Calculated properties

a mean-field microkinetic model on RPBE//rev-vdW-DF2 (worse than guessing on published processes) run on Mo thermal ALD process MoO2I2/O2/H2 on Mo(111), doses: 10 Pa for 2 s then 100 Pa for 10 s then 100 Pa for 10 s, with 5 s purges (remark: this model missed its lab check; a real surface may go on oxidising; saturation is unsure, as dense layers rebuild the surface; no growth of Mo, with solid Mo4O11 favoured; that may be false, as this functional puts deposition too far uphill) finished: net Mo growth per cycle (100 °C) = 0.00 atoms/nm², net Mo growth per cycle (200 °C) = 0.00 atoms/nm²
r2SCAN run on wurtzite aluminium nitride (P6_3mc, no. 186), Zr dopant on an Al site complexed with an Y dopant on an Al site, most stable configuration of each charge state (remark: not checked against measurements) finished: relaxation volume (charge -1, Fermi level at the valence band top) = 23.2 Å³, relaxation volume (charge -1, Fermi level at the conduction band bottom) = 16.5 Å³, slope of the formation energy with tensile biaxial strain in the (001) plane (charge -1, Fermi level at the valence band top) = -746 meV/%, slope of the formation energy with tensile strain under uniaxial stress along [100] (charge -1, Fermi level at the valence band top, minimum over orientations) = -277 meV/%, slope of the formation energy with tensile strain under uniaxial stress along [100] (charge -1, Fermi level at the valence band top, maximum over orientations) = -260 meV/%
r2SCAN run on a-InGaZnO (In:Ga:Zn = 2:1:3), O atom (bonded to 2 In and 1 Zn; to 2 In and 2 Zn without the defect; 1.66 Å from the defect) at an O vacancy (charge +2; the missing O was bonded to 3 In and 1 Zn; nearest metals In at 2.2 Å, Zn at 2.4 Å, In at 2.4 Å, In at 2.5 Å and Zn at 2.8 Å) (remark: such values missed their lab check; a learned potential made the glass) finished: quadrupole coupling C_Q of ¹⁷O = 5.26 MHz, field-gradient asymmetry η = 0.48
HSEsol run on low quartz (silicon(IV) oxide), F at an interstitial site complexed with an Al dopant on a Si site, most stable configuration of each charge state (remark: the pair may not be bound; not checked against measurements) finished: lowest principal value of the elastic dipole (positive if it expands the crystal) (charge -2, Fermi level at the valence band top) = 4.9 eV, middle principal value of the elastic dipole (positive if it expands the crystal) (charge -2, Fermi level at the valence band top) = 6.8 eV, highest principal value of the elastic dipole (positive if it expands the crystal) (charge -2, Fermi level at the valence band top) = 11.6 eV
RPBE//r2SCAN+rVV10 run on otherwise hydrogen-covered silicon (001)-(2×1) surface with SB steps in the rebonded configuration, reaction BCl3(g) → BCl2* + Cl* (dissociative adsorption) at the two atoms of the upper terrace's last dimer (bare Si and bare Si), lateral cell area of 4.73 nm² (remark: r2SCAN+rVV10 missed its lab check on barriers; a bare dimer is flat rather than buckled in some state; a barrierless path may exist) finished: activation barrier (from the adsorbed state) = -0.03 eV, transition-state energy (relative to the separated reactants) = 0.24 eV, reverse barrier = 1.93 eV, overall barrier (largest rise from any state to a later one) = 0.27 eV
r2SCAN run on regular As–As bond carrying 2 additional H atoms, near the Al2O3/As-terminated In0.5Ga0.5As(001) interface, within In0.5Ga0.5As at 1.2 Å from interface 2, formed by Al2O3 and the lower In0.5Ga0.5As(001) surface terminated by arsenic (remark: one site in one model; this method missed its lab check) finished: As-H bond length (charge state 0) = 1.515 Å, harmonic As-H stretch wavenumber (charge state 0) = 2178 cm-1, anharmonic As-H stretch wavenumber (charge state 0) = 2107 cm-1, harmonic As-D stretch wavenumber (charge state 0) = 1551 cm-1, anharmonic As-D stretch wavenumber (charge state 0) = 1515 cm-1
HSE06 run on monoclinic zirconium(IV) oxide, Ti dopant on a Zr site complexed with a Ga dopant on a Zr site, charge 0, spin 1/2, about C1 symmetry, nucleus: Ti with 7 O at 1.85 to 2.48 Å, part of the defect, 1.96 Å from the atom with the most spin (remark: transition-metal guests' couplings missed their lab check; a lower, rearranged state exists; much of the isotropic part may be the PAW potential's error; the orbital term is left out, and may be large) finished: principal ⁴⁷Ti hyperfine value (smallest in size) = 4.31 MHz, principal ⁴⁷Ti hyperfine value (middle in size) = 4.62 MHz, principal ⁴⁷Ti hyperfine value (largest in size) = 5.10 MHz, core-polarization part of the isotropic ⁴⁷Ti hyperfine coupling = -1.96 MHz
PBE0-D3(BJ)//ωB97X-D3(BJ) run on the product complex of the gas-phase ligand exchange SiCl2(CH3)2 + Al(CH3)3 → SiCl(CH3)3 + Al(CH3)2Cl, singlet (remark: not checked against measurements) finished: enthalpy at 298 K relative to the separated reactants = -123.6 kJ/mol
LAK on r2SCAN geometries run on a-InGaZnO (In:Ga:Zn = 2:3:1), Ga atom (bonded to 4 O; to 5 O without the defect; 2.49 Å from the defect) at interstitial H (charge +1; as a hydroxyl; nearest metals Ga at 2.3 Å, Ga at 2.5 Å, Ga at 2.5 Å, Ga at 2.9 Å and Zn at 3.0 Å) (remark: such values missed their lab check; a learned potential made the glass; includes a lasting rearrangement of the glass) finished: quadrupole coupling C_Q of ⁷¹Ga = 13.9 MHz
RPBE on r2SCAN geometries run on niobium disilicide (P6_222, no. 180), vacancy-mediated Zr diffusion, on the Nb sublattice, in a pair with one Nb vacancy (remark: not checked against measurements; an upper bound; activation energies built on it missed their lab check) finished: migration barrier (along [001]) = 4.65 eV, upper bound on the migration barrier (in all three dimensions) = 4.87 eV, top of the highest hop in which the guest moves (above the lowest guest-vacancy pair) = 3.76 eV
HSE06 run on a Si vacancy near the interface of Si2N2O on Si(001), 3.5 Å into the Si from interface 1, at a site bonded to 4 Si (remark: one site in one model) finished: net spin moment (charge state -3) = 1 μB, shortest distance across the vacancy, Si-Si (charge state -3) = 3.18 Å, largest Hirshfeld spin of one atom, on Si (charge state -3) = 0.20 μB
r2SCAN run on o-hafnium(IV) oxide (Pca2_1, no. 29), N dopant on an O site complexed with a C dopant on an O site, charge +1, at a 4-fold site of O, C1 symmetry, local vibrational mode: the only one, mainly a stretch of N-C finished: share of the mode's kinetic energy (on the defect's C) = 0.54, share of the mode's kinetic energy (on the defect's N) = 0.46